Computed values

C2 Ti1 V1 (R3̄m, no. 166), dilute B dopant by r2SCAN meta-GGA → solution energy of B on the C site 0.55 eV, E_sol(B_C) at the solubility limit 1.24 eV, B_C defect relaxation volume ΔV_rel 1.8 Å3
C5 Hf4 Nb1 (R3̄m, no. 166), dilute B dopant by r2SCAN meta-GGA → solution energy of B on the C site 0.21 eV, E_sol(B_C) at the solubility limit 0.90 eV, B_C defect relaxation volume ΔV_rel 2.3 Å3
C3 Ga2 V5 (R3̄m, no. 166), dilute B dopant by DFT (PBEsol) → solution energy of B on the C site 0.12 eV, E_sol(B_C) at the solubility limit 0.97 eV, B_C defect relaxation volume ΔV_rel 1.8 Å3
C7 Nb10 (C2/m, no. 12), dilute B dopant by r2SCAN meta-GGA → solution energy of B on the C site -0.88 eV, E_sol(B_C) at the solubility limit 0.54 eV, B_C defect relaxation volume ΔV_rel 2.1 Å3